the gas-phase dissociative ionization e⁻ + Cl2 → Cl⁺ + Cl + 2 e⁻ (parent molecule: chlorine) was studied in PBE0-D3(BJ)//ωB97X-D3(BJ), where its thermochemical threshold Eth(0 K) equals 15.46 eV.
the gas-phase dissociative electron attachment e⁻ + TeMeBr → TeBr + CH3⁻ was studied in B2GP-PLYP-D3(BJ)//ωB97X-D3(BJ) (remark: not checked against measurements), where its thermochemical threshold Eth(0 K) equals 2.18 eV.
the formation of the I⁺/CN⁻ ion pair in electron collisions with free ICN molecules (parent molecule: cyanogen iodide) was studied in B2GP-PLYP-D3(BJ)//ωB97X-D3(BJ) (remark: not checked against measurements), where its thermochemical threshold Eth(0 K) equals 9.72 eV.
Within B2GP-PLYP-D3(BJ)//ωB97X-D3(BJ), the gas-phase dissociative ionization e⁻ + Ti(SH)3 → Ti(SH)2 + SH⁺ + 2 e⁻ (remark: not checked against measurements) is found to have a thermochemical threshold Eth(0 K) of 13.73 eV.
the gas-phase dissociative electron attachment e⁻ + TiF4(PMe3) → TiF4⁻ + PMe3 was studied in ωB97M-V//ωB97X-D3(BJ) (remark: not checked against measurements), where its thermochemical threshold Eth(0 K) equals -1.12 eV.
the gas-phase dissociative ionization e⁻ + ReO3Me → ReO2Me + O⁺ + 2 e⁻ was studied in CCSD(T)//ωB97X-D3(BJ) (remark: not checked against measurements), where its thermochemical threshold Eth(0 K) equals 20.06 eV.
the gas-phase dissociative electron attachment e⁻ + YCp2 → YCp + Cp⁻ was studied in ωB97M-V//ωB97X-D3(BJ) (remark: not checked against measurements; a ground state's spin is unsure), where its thermochemical threshold Eth(0 K) equals 2.32 eV.
the process AlF2Br(g) + e⁻ → AlF2(g) + Br⁺(g) + 2e⁻ was studied in PBE0-D3(BJ)//ωB97X-D3(BJ) (remark: not checked against measurements), where its thermochemical threshold Eth(0 K) equals 15.92 eV.
Within B2GP-PLYP-D3(BJ)//ωB97X-D3(BJ), the electron-impact fragmentation of SF4 gas into the cation SF3⁺ and the atomic anion F⁻ (remark: not checked against measurements) is found to have a thermochemical threshold Eth(0 K) of 8.91 eV.
Cl⁻ production by DEA to gas-phase BCl3(NH3) with BCl2(NH3) as the neutral fragment was studied in B2GP-PLYP-D3(BJ)//ωB97X-D3(BJ) (remark: not checked against measurements), where its thermochemical threshold Eth(0 K) equals 1.41 eV.
the electron-impact fragmentation of NbI5 gas into the cation NbI4⁺ and the atomic anion I⁻ was studied in PBE0-D3(BJ)//ωB97X-D3(BJ) (remark: not checked against measurements), where its thermochemical threshold Eth(0 K) equals 5.60 eV.
Within CCSD(T)//ωB97X-D3(BJ), the gas-phase dissociative electron attachment e⁻ + SnMeCl2 → SnCl2 + CH3⁻ (remark: not checked against measurements) is found to have a thermochemical threshold Eth(0 K) of 0.86 eV.
Within B2GP-PLYP-D3(BJ)//ωB97X-D3(BJ), the gas-phase dissociative ionization e⁻ + SiMe2F(NHSiMe3) → SiMe2(NHSiMe3)⁺ + F + 2 e⁻ (remark: not checked against measurements) is found to have a thermochemical threshold Eth(0 K) of 12.26 eV.
the gas-phase dissociative ionization e⁻ + Si(OMe)3(OCH2CF3) → Si(OMe)2(OCH2CF3) + OCH3⁺ (rearranged) + 2 e⁻ was studied in r²SCAN-D4//ωB97X-D3(BJ) (remark: not checked against measurements), where its thermochemical threshold Eth(0 K) equals 12.43 eV.
Within ωB97M-V//ωB97X-D3(BJ), the electron-impact fragmentation of SiFClI gas into the cation SiFCl⁺ and the atomic anion I⁻ (remark: not checked against measurements) is found to have a thermochemical threshold Eth(0 K) of 8.26 eV.
Within B2GP-PLYP-D3(BJ)//ωB97X-D3(BJ), dissociative electron attachment to gas-phase NiClBr yielding NiBr⁻ + Cl (remark: not checked against measurements; a ground state's spin is unsure; an electronic state is unsure) is found to have a thermochemical threshold Eth(0 K) of 2.55 eV.
the gas-phase ion-pair formation e⁻ + Ir(OMe)2 → Ir(OMe)⁻ + OCH3⁺ (rearranged) + e⁻ was studied in CCSD(T)//ωB97X-D3(BJ) (remark: not checked against measurements; a ground state's spin is unsure), where its thermochemical threshold Eth(0 K) equals 9.43 eV.
the gas-phase DEA pathway of AlH(NH2) with AlH⁻ as the ionic fragment and NH2 as the neutral fragment was studied in CCSD(T)//ωB97X-D3(BJ) (remark: not checked against measurements), where its thermochemical threshold Eth(0 K) equals 2.84 eV.
Within PBE0-D3(BJ)//ωB97X-D3(BJ), the electron-impact fragmentation of RuF(CO)4 gas into the cation Ru(CO)4⁺ and the atomic anion F⁻ (remark: not checked against measurements) is found to have a thermochemical threshold Eth(0 K) of 7.65 eV.
Within ωB97M-V//ωB97X-D3(BJ), the gas-phase dissociative electron attachment e⁻ + As(OEt)3 → As(OEt)2⁻ + OEt (remark: not checked against measurements; a structure keeps a stray imaginary mode) is found to have a thermochemical threshold Eth(0 K) of 2.27 eV.
Within PBE0-D3(BJ)//ωB97X-D3(BJ), the fragmentation of gaseous Al(NH2)2 into Al(NH2) and NH2⁻ upon electron capture (remark: not checked against measurements) is found to have a thermochemical threshold Eth(0 K) of 2.13 eV.
dissociative ionization of gas-phase InClBr2 by electron impact to give InClBr⁺ + Br + 2e⁻ was studied in r²SCAN-D4//ωB97X-D3(BJ) (remark: not checked against measurements), where its thermochemical threshold Eth(0 K) equals 11.21 eV.
Within ωB97M-V//ωB97X-D3(BJ), the gas-phase dissociative ionization e⁻ + Ni(EtCp)F → Ni(EtCp)⁺ + F + 2 e⁻ (remark: not checked against measurements; a ground state's spin is unsure) is found to have a thermochemical threshold Eth(0 K) of 11.86 eV.
the electron-impact fragmentation of GaCl(NH2)2 gas into the positive ion GaCl(NH2)⁺ and the negative ion NH2⁻ was studied in r²SCAN-D4//ωB97X-D3(BJ) (remark: not checked against measurements), where its thermochemical threshold Eth(0 K) equals 10.57 eV.
Within CCSD(T)//ωB97X-D3(BJ), the gas-phase dissociative electron attachment e⁻ + PhOMe → OPh⁻ + CH3 (parent molecule: anisole) (remark: not checked against measurements) is found to have a thermochemical threshold Eth(0 K) of 0.48 eV.
the process AuCl(C2H4)(g) + e⁻ → Au(C2H4)(g) + Cl⁺(g) + 2e⁻ was studied in PBE0-D3(BJ)//ωB97X-D3(BJ) (remark: not checked against measurements), where its thermochemical threshold Eth(0 K) equals 17.49 eV.
Within B2GP-PLYP-D3(BJ)//ωB97X-D3(BJ), the gas-phase dissociative ionization e⁻ + TaCl(OEt) → TaCl⁺ + OEt + 2 e⁻ (remark: not checked against measurements; a ground state's spin is unsure; a structure keeps a stray imaginary mode) is found to have a thermochemical threshold Eth(0 K) of 13.02 eV.
the gas-phase dissociative ionization e⁻ + CuH(acac) → Cu(acac)⁺ + H + 2 e⁻ (acac: acetylacetonato) was studied in ωB97M-V//ωB97X-D3(BJ) (remark: not checked against measurements), where its thermochemical threshold Eth(0 K) equals 9.60 eV.
Within B2GP-PLYP-D3(BJ)//ωB97X-D3(BJ), the gas-phase dissociative ionization e⁻ + SnH(NMe2)2 → SnH(NMe2) + NMe2⁺ + 2 e⁻ (remark: not checked against measurements; a ground state's spin is unsure; the ion is taken intact, though it has a lower isomer) is found to have a thermochemical threshold Eth(0 K) of 9.78 eV.
Within r²SCAN-D4//ωB97X-D3(BJ), dissociative electron attachment to gas-phase HCOOH yielding O2CH⁻ + H (parent molecule: formic acid) (remark: not checked against measurements) is found to have a thermochemical threshold Eth(0 K) of 1.18 eV.
Within CCSD(T)//ωB97X-D3(BJ), the gas-phase dissociative electron attachment e⁻ + SeMe(NCO) → Se(NCO) + CH3⁻ (remark: not checked against measurements) is found to have a thermochemical threshold Eth(0 K) of 2.55 eV.
the gas-phase dissociative ionization e⁻ + SiF2(NMe2) → SiF(NMe2) + F⁺ + 2 e⁻ was studied in PBE0-D3(BJ)//ωB97X-D3(BJ) (remark: not checked against measurements), where its thermochemical threshold Eth(0 K) equals 21.91 eV.